With HSE06 ΔSCF on r2SCAN+rVV10 geometries, we obtain for a P atom (bonded to 3 H, and to Si of the surface) of intact adsorbed PH3 on clean (0001) surface of β-Si₃N₄ (coverage 0.67 × 10¹⁴ cm⁻²) (remark: its lab check passed, but had no case like this; the surface is metastable, as it has a lower form; at best metastable, as a reacted form is lower) a core-level P 2p3/2 binding energy (from the vacuum level of the adsorbate-free surface, calibrated to one measured line) of 137.64 eV. Calculations on the [MoCl₆]²⁻ dianion in the aqueous phase (triplet state, octahedral geometry) with B3LYP-D4/C-PCM with no outer waters (remark: a species may have a lower form) yield a bond length from Mo to Cl of 2.419 Å. Calculations on orthorhombic RhBi₃ (space group Pnma, no. 62) (r²SCAN geometry, b < a < c setting) with r2SCAN + spin-orbit coupling + Boltzmann transport with a constant mean free path (remark: not checked against measurements; without dispersion, so weakly bound layers or chains may lie too far apart) yield a transverse orbital magnetoresistance Δρ/ρ (averaged over three axes, with field times mean free path at 100 T nm) of 2.6 %, a transverse orbital magnetoresistance Δρ/ρ (averaged over three axes, with field times mean free path at 1000 T nm) of 79 %, a longitudinal orbital magnetoresistance Δρ/ρ (averaged over three axes, with field times mean free path at 100 T nm) of 0.74 % and a longitudinal orbital magnetoresistance Δρ/ρ (averaged over three axes, with field times mean free path at 1000 T nm) of 15 %. With ωB97M-V//ωB97X-D3(BJ), we obtain for the gas-phase dissociation SeMeBr⁺ → SeBr⁺ + CH3 (remark: not checked against measurements) a dissociation energy at 0 K of 3.04 eV. Calculations on the intermediate in the aqueous cleavage of the Si-O bond of Si(OH)-O at a corner of the prism Si6O9, on the edge between its two triangles, whose other corners bear H (a cluster model of SiO2) by H3PO4 (3 further explicit waters, etchant at 1 mol/L, associative path; at this point: adduct) with ωB97M-V/SMD//B3LYP-D4 yield a Si-O Wiberg bond order (bond to the leaving group) of 0.64, an intrinsic atomic orbital charge on the central Si of 1.87 e and an intrinsic atomic orbital charge on the leaving O of -1.01 e. Calculations on H2O adsorbed on a full inhibitor layer of trimethoxy(propyl)silane (bound by Si(nPr)(OMe)3 + H* → SiC5H13O2* + CH4O; 1.6 per nm²) on amorphous Ta₂O₅ surface with an OH density of 4.7 nm⁻² (1.27 nm² supercell) with r2SCAN+rVV10 (remark: one patch of a glass that a learned potential made; the slab has a lower form) yield a change in the cell's dipole moment on adsorption (positive if its positive end points outward) of 0.09 e Å, a zero-point correction to the adsorption energy of 0.09 eV and a harmonic entropy of adsorption (250 °C, 1 bar) of -133 J/(mol K). Calculations on one N atom filling a single Al vacancy 4.2 Å beneath the Al/Ni-terminated (110) facet of NiAl (N moves off-site on relaxation) with rev-vdW-DF2 yield a height of N above the clean surface's top atoms of -3.07 Å, a displacement of N from the lattice site of 2.12 Å, a distance from N to the nearest Ni of 1.84 Å, a distance from N to the nearest Al of 1.92 Å, a Bader charge of N of -1.91 e and a largest displacement of a host atom of 0.51 Å. Calculations on Nb on Si's site in α-quartz SiO2 (space group P3221) (charge 0, spin 1/2, about C2 symmetry, nucleus: O with 2 Si at 1.62 Å, 3.49 Å from the atom with the most spin, mean of 2 alike) with PBEsol on HSE06 geometries yield an isotropic ¹⁷O hyperfine coupling a of -3.67 MHz, an axial ¹⁷O hyperfine coupling b (A∥ = a + 2b) of -0.37 MHz, a quadrupole coupling eQVzz/h of ¹⁷O of -5.12 MHz and a net spin on the atom (in its Voronoi cell) of 0.006 electrons. Calculations on the gas-phase reaction Zr(MeCp)Et3 → Zr(MeCp)HEt2 + C2H4 with PBE0-D3(BJ) (remark: not checked against measurements) yield a reaction enthalpy at 298 K of 111.5 kJ/mol and a reaction entropy at 298 K and 1 bar of 141 J/(mol K). Calculations on TS2 for Si–N bond cleavage in Si(NH₂)₃–NHSiH₃ (silicon nitride cluster model) by NH₂O⁻ in water (3 further explicit waters, etchant at 1 mol/L, associative path; at this point: H transfer) with ωB97M-V/SMD//B3LYP-D4 yield a Si-N Wiberg bond order (bond to the leaving group) of 0.43, an intrinsic atomic orbital charge on the central Si of 1.69 e and an intrinsic atomic orbital charge on the leaving N of -1.03 e. With rev-vdW-DF2, we obtain for CF₃(ads) → CF₂(ads) + F(ads) on the Ru(0001) surface (remark: not checked against measurements) a reaction energy (each species adsorbed separately) of -0.55 eV. With r2SCAN+rVV10, we obtain for the etch step CCl4(g) → CCl3 (near the surface, with no covalent bond to it) + Cl (on 1 Hf), where the CCl3 is held as a cation (CCl4 breaking its C-Cl bond) on bare amorphous HfO2 (1.19 nm² cell) (remark: not checked against measurements; one patch of a glass that a learned potential made) an activation barrier (from the adsorbed state) of 0.49 eV, a transition-state energy (relative to the separated reactants) of -0.41 eV, a reverse barrier of 0.08 eV and an overall barrier (largest rise from any state to a later one) of 0.49 eV. Calculations on H_O (one H on an O site) in amorphous InGaZnO₄ (mean over 3 sites with 1 In + 2 Ga + 1 Zn around the site) with HSE06 (remark: a learned potential made the glass; not checked against measurements; leaves out levels buried in the valence band; some of its traps are shallow in r2SCAN, and may ionise in a larger cell) yield a filled Kohn-Sham defect level relative to the conduction band minimum (charge -1) of -0.62 eV. Calculations on layered hexagonal Al₀.₆₇Sc₀.₃₃N doped with 16.7 cat% B, held flat (wz (0001) in-plane lattice, ε_∥ = 0%, 1 SQS, Al₂₄Sc₁₆B₈N₄₈) with HSE06 on r2SCAN+rVV10 geometries (remark: this method missed its lab check) yield a calculated band gap (counting any defect levels) of 2.55 eV. Calculations on Hf(NH₂)Cl₄* dissociation to Hf(NH₂)Cl₃* + Cl* on the HfN(100) surface exposing both Hf and N with r2SCAN+rVV10//rev-vdW-DF2 (remark: this method puts whole depositions too far uphill; the program warned about an electronic state) yield a reaction energy (each species adsorbed separately) of -0.46 eV. With r²SCAN, we obtain for a Zn atom (neighbours O at 1.90, 1.99, 2.03 and 2.09 Å; nearest metal Ga at 3.03 Å; 4.69 Å from the defect) at an O vacancy holding one H (charge 0; as H on metal; the missing O was bonded to 1 In, 1 Ga and 1 Zn; nearest metals Zn at 1.9 Å, In at 2.2 Å, Ga at 2.9 Å, Zn at 3.3 Å and Zn at 3.7 Å) in a-InGaZnO (In:Ga:Zn = 1:3:2) (remark: a learned potential made the glass; this form is never the stable one in HSE06) a net s spin on the atom (in its PAW sphere) of 0.003 electrons, a net p spin on the atom (in its PAW sphere) of 0.003 electrons and a net d spin on the atom (in its PAW sphere) of 0.002 electrons.